beta-FeB (001) (t_film = 8.0 Å) was studied in DFT (PBEsol), where its magnetic moment per atom equals 0.85 μB per atom.
Within DFT (PBE), the (100) surface of HfVO4 (Cmmm) (13.1 Å film) is found to have a magnetic moment per atom of 0.17 μB per atom.